Formula & Space group & Case & Functional & Remark & Result & measured \\
\hline
PdNi$_2$Ga & #123 & - & PBEsol & - & mean atomic volume 12 Å3/atom & - \\
ScRhZnAu & #47 & - & r²SCAN & - & mean atomic volume 16 Å3/atom & - \\
MgCd$_4$Se$_5$ & #160 & +1.2% biaxial strain in the (0001) plane & HSE06 & - & calculated E$_g$^dir 1.704 eV; elastic strain energy 2.228 meV per atom; mean in-plane stress (negative in compression) 1.036 GPa & - \\
TaMo$_3$Se$_7$Te & #156 & at 1.5 GPa & r2SCAN+D3(BJ) & without LO-TO splitting & top zone-centre optical mode 348 cm^-1 & - \\
MgHg$_3$ZnTe$_5$ & #160 & -1.2% uniaxial strain along [11-20] & r²SCAN & doubtful: differences from other cells or methods may come from unequal k-meshes, smearings or other settings; without LO-TO splitting & top zone-centre optical mode 262 cm^-1 & - \\
HfW$_4$Se$_{10}$ & #164 & - & r2SCAN+rVV10 & without LO-TO splitting & top zone-centre optical mode 267 cm^-1 & - \\
TiNb$_2$Co & #44 & on the lattice of TiMo2Co & r²SCAN & - & mean Fermi speed 2.590 10⁵ m/s & - \\
indium orthophosphate & #141 & on the lattice of LuPO4 & HSE03 & - & calculated E$_g$ 4.4 eV & unstrained InPO4 (orthorhombic, Cmcm): band gap 4.5 eV \\